intermetallic ScCuAlIn in Pmmm | DFT-PBEsol | calculated band gap Eg 0.00 eV
TaRu2 in I41/amd, (001) surface, 12.0 Å film | BEEF-vdW | calculated band gap Eg 0.00 eV
AgBS₂, slab cut parallel to the (100) plane, ~13 Å thick, indexed on the ordered crystal's axes, outermost S replaced by Se | DFT-HSE06 | calculated band gap Eg 2.24 eV
yttrium palladium telluride (Y₅PdTe₄) in I4/m, (110)-oriented surface, 13.4 Å thin film | DFT-PBEsol | calculated band gap Eg 0.00 eV